Simulation summary

Crystal	System	Theory	Remark	Zn 1s XPS binding energy shift (initial-state approximation) referenced to the mean of all Zn sites in the defect-free film [eV]	Initial-state chemical shift of the Zn 1s XPS binding energy from the same atom's defect-free value [eV]
amorphous In-Zn-O with In:Zn = 1:3	Zn atom (bonded to 4 O; 2.79 Å from the defect) at an O vacancy with one H 3.5 Å away (charge -1; as H on metal; the missing O was bonded to 1 In and 3 Zn; the metals nearest to the vacant site are Zn at 1.5 Å, Zn at 2.0 Å, Zn at 2.1 Å, In at 2.1 Å and In at 3.5 Å)	DFT-r2SCAN	not checked against measurements; a learned potential made the glass; it may ionize in a larger cell; metals trap two of the electrons, and in HSE06 such forms are almost never as stable as charge +1; without the cell's charged background, about 0.2 eV higher per unit of positive charge; with the core hole its sign may differ	0.37	0.13
amorphous InGaZnO_x (In/Ga/Zn molar ratio 1/3/6)	Zn atom (bonded to 4 O; 2.67 Å from the defect) at an O vacancy (charge +2; the missing O was bonded to 1 Ga and 3 Zn; nearest metals Ga at 2.0 Å, Zn at 2.1 Å, Zn at 2.7 Å, Zn at 2.8 Å and Ga at 3.4 Å)	DFT-r2SCAN	not checked against measurements; a learned potential made the glass; without the cell's charged background, about 0.2 eV higher per unit of positive charge; with the core hole its sign may differ	0.53	0.51
amorphous Ga-Zn-O with Ga:Zn = 1:1	Zn atom (bonded to 5 O; to 4 O without the defect; 3.97 Å from the defect) at interstitial H (charge -1; as H on metal; nearest metals Zn at 1.6 Å, Zn at 1.7 Å, Ga at 3.2 Å, Ga at 3.2 Å and Ga at 3.5 Å)	DFT-r2SCAN	not checked against measurements; a learned potential made the glass; usually not the lowest form at this charge; includes a lasting rearrangement of the glass; without the cell's charged background, about 0.2 eV higher per unit of positive charge; with the core hole its sign may differ	-0.12	0.04
amorphous In-Zn-O with In:Zn = 1:2	Zn atom (bonded to 4 O; 3.62 Å from the defect) at an O vacancy (charge 0; the missing O was bonded to 1 In and 2 Zn; nearest metals Zn at 1.6 Å, Zn at 1.6 Å, In at 1.9 Å, Zn at 3.3 Å and Zn at 3.4 Å)	DFT-r2SCAN	not checked against measurements; a learned potential made the glass; with the core hole its sign may differ	0.14	-0.08
amorphous In-Zn-O with In:Zn = 1:5	Zn atom (bonded to 4 O; 3.75 Å from the defect) at interstitial H (charge -1; as a hydroxyl; nearest metals Zn at 2.4 Å, Zn at 2.6 Å, Zn at 2.7 Å, Zn at 2.9 Å and Zn at 3.0 Å)	DFT-r2SCAN	not checked against measurements; a learned potential made the glass; it may ionize in a larger cell; metals trap two of the electrons, and in HSE06 such forms are almost never as stable as charge +1; without the cell's charged background, about 0.2 eV higher per unit of positive charge; with the core hole its sign may differ	0.10	0.02
amorphous In-Zn-O with In:Zn = 1:1	Zn atom (bonded to 5 O; to 4 O without the defect; 2.77 Å from the defect) at interstitial H (charge -1; as a hydroxyl; nearest metals Zn at 2.4 Å, Zn at 2.5 Å, Zn at 2.6 Å, Zn at 2.8 Å and In at 3.3 Å)	DFT-r2SCAN	not checked against measurements; a learned potential made the glass; it may ionize in a larger cell; metals trap two of the electrons, and in HSE06 such forms are almost never as stable as charge +1; without the cell's charged background, about 0.2 eV higher per unit of positive charge; with the core hole its sign may differ	-0.19	-0.31
amorphous Ga-Zn-O with Ga:Zn = 5:1	Zn atom (bonded to 4 O; 3.96 Å from the defect) at an O vacancy holding two H (charge +2; as one H on metal and a hydroxyl; the missing O was bonded to 3 Ga; nearest metals Ga at 1.6 Å, Ga at 2.6 Å, Ga at 3.0 Å, Ga at 3.3 Å and Ga at 3.3 Å)	DFT-r2SCAN	not checked against measurements; a learned potential made the glass; without the cell's charged background, about 0.2 eV higher per unit of positive charge; with the core hole its sign may differ	0.40	-0.08
amorphous Ga-Zn-O with Ga:Zn = 1:5	Zn atom (bonded to 4 O; 2.76 Å from the defect) at an O vacancy holding one H (charge -1; as H on metal; the missing O was bonded to 1 Ga and 3 Zn; nearest metals Ga at 1.7 Å, Zn at 1.8 Å, Zn at 2.3 Å, Zn at 2.6 Å and Zn at 3.1 Å)	DFT-r2SCAN	not checked against measurements; a learned potential made the glass; it may ionize in a larger cell; metals trap two of the electrons, and in HSE06 such forms are almost never as stable as charge +1; without the cell's charged background, about 0.2 eV higher per unit of positive charge; with the core hole its sign may differ	-0.12	0.04
amorphous InGaZnO_x (In/Ga/Zn molar ratio 1/3/2)	Zn atom (bonded to 4 O; 2.82 Å from the defect) at interstitial H (charge -1; as a hydroxyl; nearest metals Ga at 2.3 Å, Zn at 2.4 Å, Zn at 2.7 Å, In at 2.8 Å and Ga at 2.8 Å)	DFT-r2SCAN	not checked against measurements; a learned potential made the glass; metals trap two of the electrons, and in HSE06 such forms are almost never as stable as charge +1; includes a lasting rearrangement of the glass; without the cell's charged background, about 0.2 eV higher per unit of positive charge; with the core hole its sign may differ	0.23	-0.10
amorphous In-Ga-Zn oxide (In:Ga:Zn = 2:1:3)	Zn atom (bonded to 5 O; 3.64 Å from the defect) at interstitial H (charge +1; as a hydroxyl; nearest metals In at 2.5 Å, Zn at 2.6 Å, In at 2.6 Å, Zn at 2.7 Å and Zn at 2.8 Å)	DFT-r2SCAN	not checked against measurements; a learned potential made the glass; without the cell's charged background, about 0.2 eV higher per unit of positive charge; with the core hole its sign may differ	0.01	0.05
amorphous Ga-Zn oxide (Ga:Zn = 2:1)	Zn atom (bonded to 3 O and 1 H; to 4 O without the defect; 1.90 Å from the defect) at interstitial H (charge -1; as H on metal; nearest metals Ga at 1.6 Å, Zn at 1.9 Å, Ga at 3.0 Å, Ga at 3.3 Å and Ga at 3.6 Å)	DFT-r2SCAN	not checked against measurements; a learned potential made the glass; usually not the lowest form at this charge; includes a lasting rearrangement of the glass; without the cell's charged background, about 0.2 eV higher per unit of positive charge; with the core hole its sign may differ	0.44	0.13
amorphous InGaZnO_x (In/Ga/Zn molar ratio 1/1/2)	Zn atom (neighbours O at 1.97, 2.03, 2.03, 2.12 and 2.31 Å; nearest metal Zn at 2.99 Å; 2.79 Å from the defect) at an O vacancy (charge +2; the missing O was bonded to 4 In; nearest metals In at 2.3 Å, In at 2.4 Å, In at 2.4 Å, Zn at 2.8 Å and In at 3.3 Å)	DFT-r2SCAN	not checked against measurements; a learned potential made the glass; includes a lasting rearrangement of the glass; without the cell's charged background, about 0.2 eV higher per unit of positive charge; with the core hole its sign may differ	0.24	-0.39
amorphous Ga-Zn oxide (Ga:Zn = 1:2)	Zn atom (bonded to 4 O; 3.69 Å from the defect) at interstitial H (charge -1; as H on metal; nearest metals Ga at 1.5 Å, Ga at 2.6 Å, Zn at 2.9 Å, Zn at 3.0 Å and Ga at 3.1 Å)	DFT-r2SCAN	not checked against measurements; a learned potential made the glass; usually not the lowest form at this charge; includes a lasting rearrangement of the glass; without the cell's charged background, about 0.2 eV higher per unit of positive charge; with the core hole its sign may differ	-0.16	-0.07
amorphous InGaZnO_x (In/Ga/Zn molar ratio 5/1/3)	Zn atom (bonded to 5 O; to 4 O without the defect; 3.66 Å from the defect) at an O vacancy with one H 3.7 Å away (charge +1; as H on metal; the missing O was bonded to 3 In and 1 Zn; the metals nearest to the vacant site are Zn at 1.6 Å, In at 2.1 Å, In at 2.6 Å, Zn at 3.0 Å and In at 3.0 Å)	DFT-r2SCAN	not checked against measurements; a learned potential made the glass; without the cell's charged background, about 0.2 eV higher per unit of positive charge; with the core hole its sign may differ	0.20	-0.05
a-InGaZnO4 (low density, 5.53 g/cc)	Zn atom (bonded to 3 O; to 4 O without the defect; 1.69 Å from the defect) at an O vacancy with one H 2.7 Å away (charge -1; as H on metal; the missing O was bonded to 2 In and 1 Zn; the metals nearest to the vacant site are Zn at 1.7 Å, In at 1.7 Å, In at 2.3 Å, Zn at 3.2 Å and In at 3.3 Å)	DFT-r2SCAN	not checked against measurements; a learned potential made the glass; metals trap two of the electrons, and in HSE06 such forms are almost never as stable as charge +1; without the cell's charged background, about 0.2 eV higher per unit of positive charge; with the core hole its sign may differ	0.67	0.63